Computed values

CH3 adsorbed on a CoSi2(111) slab, Si-terminated and precovered with 3.4 EtCp per nm², in-plane cell area 1.49 nm² by RPBE//rev-vdW-DF2 (remark: the same calculation in rev-vdW-DF2 missed its lab check on clean surfaces; the layer has a lower arrangement that the search missed) → ΔE_ads (negative for stable adsorption) -1.65 eV
AlH3(N(CH3)3) adsorbed on Mo(110) precovered with 2.9 (CH3)3CN per nm², 1.75 nm² cell by rev-vdW-DF2 (remark: this method missed its lab check on clean surfaces; it may split as it lands) → ΔE_ads (negative for stable adsorption) -2.65 eV
aniline adsorbed on bare tetragonal SrTiO3(001), TiO2-ended, undissociated, 0.83 molecules/nm² by HSE06-D3//r²SCAN+rVV10 (remark: the real surface's reconstruction is left out) → binding energy to the surface (negative if bound) -1.71 eV
dicobalt hexacarbonyl tert-butylacetylene adsorbed on bare β-Ga2O3(010), undissociated, 0.73 molecules/nm² by RPBE-D3//r²SCAN+rVV10 (remark: not checked against measurements; the surface is metastable, as it has a lower form) → binding energy to the surface (negative if bound) -1.14 eV
AsH3 adsorbed on fluorinated monoclinic HfO2(001), with 7.6 bridging F per nm², coverage 0.95 per nm², intact by rev-vdW-DF2//r²SCAN+rVV10 (remark: not checked against measurements; one of several forms of this termination; the surface is metastable, as it has a lower form) → binding energy to the surface (negative if bound) -0.61 eV
Al(C2H5)3 at Al-terminated TiAl(110) (γ phase) precovered by 17.5 F per nm², in-plane cell area 1.37 nm² by optB88-vdW//rev-vdW-DF2 (remark: the same calculation in rev-vdW-DF2 missed its lab check on clean surfaces; the surface itself rearranges; the layer has a lower arrangement that the search missed; the search may have missed a lower arrangement of the layer; may include a further rebuilding of the surface) → ΔE_ads (negative for stable adsorption) -1.43 eV
Si(OEt)4 adsorbed on θ-TaN(0001), with a full layer of NH in the places of the next N, coverage 1.12 per nm², intact by r²SCAN+rVV10 (remark: not checked against measurements; an idealized termination) → binding energy to the surface (negative if bound) -0.96 eV
SiH2I2 adsorbed on (100)-oriented CoSi with Co/Si termination after predeposition of 13.7 Si atoms/nm², in-plane cell area 1.17 nm² by RPBE//rev-vdW-DF2 (remark: the same calculation in rev-vdW-DF2 missed its lab check on clean surfaces) → ΔE_ads (negative for stable adsorption) 0.29 eV
SiH4 adsorbed on Si-terminated TaSi2(10-12) precovered with 3.9 N(CH3)2 per nm², 1.53 nm² cell by rev-vdW-DF2 (remark: this method missed its lab check on clean surfaces; the layer rearranges into a higher form than its reference, and a lower one may exist) → ΔE_ads (negative for stable adsorption) -0.24 eV
HfCp2Cl2 adsorbed on Si-terminated HfSi(210) (axes b < c < a) by RPBE//rev-vdW-DF2 (remark: the same calculation in rev-vdW-DF2 missed its lab check) → ΔE_ads (negative for stable adsorption) -0.21 eV, formation energy referenced to solid Hf and gas-phase CH4, HCl and H2 8.26 eV
ZrCp(NMe2)3 adsorbed on bare TiN(111), ending in Ti, coverage 0.68 per nm², intact by vdW-DF2 (remark: the same calculation in r2SCAN+rVV10 missed its lab check; at best metastable, as a reacted form is lower in r2SCAN+rVV10) → binding energy to the surface (negative if bound) -1.99 eV
SiH2I2 adsorbed on Si-terminated NbSi2(10-12) precovered with 16.3 F per nm², in-plane cell area 1.53 nm² by RPBE//rev-vdW-DF2 (remark: the same calculation in rev-vdW-DF2 missed its lab check on clean surfaces; the surface itself rearranges; it may split as it lands; the layer has a lower arrangement that the search missed; may include a further rebuilding of the surface) → ΔE_ads (negative for stable adsorption) 0.17 eV
CO2(ads) on Si-terminated t-MoSi2(112) (O precoverage = 12.1 nm⁻²), in-plane cell area 1.24 nm² by rev-vdW-DF2 (remark: this method missed its lab check on clean surfaces; the surface itself rearranges; the layer rearranges into a higher form than its reference, and a lower one may exist; the layer has a lower arrangement that the search missed; may include a further rebuilding of the surface) → ΔE_ads (negative for stable adsorption) -0.39 eV, adsorption energy difference from the bare surface (positive if weaker) 0.46 eV
TaCl5 adsorbed at the bare (10-10) facet of GaN, undissociated, 1.01 molecules/nm² by ωB97M-V//r²SCAN+rVV10 (remark: not checked against measurements; partly dissociated, with a bond stretched by over 18%) → binding energy to the surface (negative if bound) -4.56 eV
PH3 on the Al/Ru-terminated (110) surface of RuAl by r²SCAN+rVV10//rev-vdW-DF2 (remark: the same calculation in rev-vdW-DF2 missed its lab check; some starts fell apart, so it may be short-lived; the slab's lower magnetic state isn't used) → ΔE_ads (negative for stable adsorption) -1.90 eV
SiH2(NEt2)2 adsorbed on bare hexagonal La2O3(0001), undissociated, 0.62 molecules/nm² by r²SCAN+rVV10 (remark: not checked against measurements) → binding energy to the surface (negative if bound) -1.95 eV
I* on Si-terminated IrSi(011), axes b < a < c, pre-covered by 4.4 PF3*/nm², in-plane cell area 1.57 nm² by rev-vdW-DF2 (remark: this method missed its lab check on clean surfaces) → ΔE_ads (negative for stable adsorption) -2.14 eV, adsorption energy difference from the bare surface (positive if weaker) 0.41 eV
adsorbed methanol on the bare (110) surface of niobium, undissociated, 0.81 molecules/nm² by rev-vdW-DF2 (remark: the same calculation in r2SCAN+rVV10 missed its lab check; at best metastable, as a reacted form is lower in r2SCAN+rVV10) → binding energy to the surface (negative if bound) -0.88 eV
CH3CH2I adsorbed on Ru(0001) precovered with 9.8 CO per nm², 1.02 nm² cell by r²SCAN+rVV10//rev-vdW-DF2 (remark: the same calculation in rev-vdW-DF2 missed its lab check on clean surfaces) → ΔE_ads (negative for stable adsorption) -1.60 eV, adsorption energy difference from the bare surface (positive if weaker) 0.04 eV
CO adsorbed on Ge(110), with one H on each top Ge atom, coverage 0.74 per nm², intact by ωB97M-V//r²SCAN+rVV10 (remark: not checked against measurements) → binding energy to the surface (negative if bound) -0.11 eV
CHF3 adsorbed at the bare (110) facet of In0.5Ga0.5As, undissociated, 0.69 molecules/nm² by r²SCAN+rVV10 (remark: this method missed its lab check; the alloy is an ordered stand-in) → binding energy to the surface (negative if bound) -0.32 eV
Ru(CO)4 adsorbed on Ru/Si-terminated CsCl-type RuSi(110) precovered with 4.1 CO per nm², in-plane cell area 0.97 nm² by r²SCAN+rVV10//rev-vdW-DF2 (remark: the same calculation in rev-vdW-DF2 missed its lab check on clean surfaces; it may split as it lands) → ΔE_ads (negative for stable adsorption) -3.56 eV, adsorption energy difference from the bare surface (positive if weaker) 0.13 eV
Rh(CH2CHCH2)3_ads on rhodium (100) by r²SCAN+rVV10//rev-vdW-DF2 (remark: the same calculation in rev-vdW-DF2 missed its lab check; a bond is so stretched that an adsorbate may be little more than its pieces) → ΔE_ads (negative for stable adsorption) -4.93 eV, ΔEf (vs. Rh(s), CH4(g), H2(g)) 6.56 eV
atomic F adsorbed on Al/Ir-terminated IrAl(110) precovered with 15.6 Al per nm², in-plane cell area 1.02 nm² by rev-vdW-DF2 (remark: this method missed its lab check on clean surfaces; the surface itself rearranges) → ΔE_ads (negative for stable adsorption) -5.53 eV, adsorption energy difference from the bare surface (positive if weaker) -1.01 eV
Hf(NMe2)4 adsorbed on graphite(0001), undissociated, 0.77 molecules/nm² by r²SCAN+rVV10 (remark: not checked against measurements) → binding energy to the surface (negative if bound) -0.78 eV
RhCl(CO)2_ad on the RhAl(110) facet terminated by both Al and Rh and already bearing C2H5 at a surface density of 4.0 nm⁻², in-plane cell area 1.01 nm² by optB88-vdW//rev-vdW-DF2 (remark: the same calculation in rev-vdW-DF2 missed its lab check on clean surfaces) → ΔE_ads (negative for stable adsorption) -3.00 eV
PtCl2(CO)2 adsorbed on Si-terminated PtSi(011) (axes b < a < c) precovered with 3.8 N(CH3)2 per nm², in-plane cell area 1.58 nm² by optB88-vdW//rev-vdW-DF2 (remark: the same calculation in rev-vdW-DF2 missed its lab check on clean surfaces; an adsorbed state may be short-lived; it may split as it lands) → ΔE_ads (negative for stable adsorption) -1.05 eV
(CH3)2NNH2(ads) on Ir(111) with an initial EtCp coverage of 1.9 per nm², in-plane cell area 1.61 nm² by optB88-vdW//rev-vdW-DF2 (remark: the same calculation in rev-vdW-DF2 missed its lab check on clean surfaces) → ΔE_ads (negative for stable adsorption) -1.32 eV
dicobalt hexacarbonyl tert-butylacetylene adsorbed on Si(100)-(2×1), with one F on each dimer atom, undissociated, 0.42 molecules/nm² by r²SCAN+rVV10 (remark: not checked against measurements) → binding energy to the surface (negative if bound) -0.85 eV
Ti(CH3)2Cp2 adsorbed on Si-terminated C54-TiSi2(111) precovered with 3.9 N(CH3)2 per nm², in-plane cell area 1.82 nm² by RPBE//rev-vdW-DF2 (remark: the same calculation in rev-vdW-DF2 missed its lab check on clean surfaces; the search may have missed a lower arrangement of the layer) → ΔE_ads (negative for stable adsorption) 0.33 eV, adsorption energy difference from the bare surface (positive if weaker) -0.04 eV
NO adsorbed on a free monolayer of WSe2, coverage 0.66 per nm², intact by HSE06-D3//r²SCAN+rVV10 (remark: not checked against measurements) → binding energy to the surface (negative if bound) -0.15 eV
O2 on α-Al2O3(0001) chlorinated to 5.1 terminal Cl per nm², with 5.1 bridging OH per nm², undissociated, 0.73 molecules/nm² by rev-vdW-DF2//r²SCAN+rVV10 (remark: not checked against measurements) → binding energy to the surface (negative if bound) -0.07 eV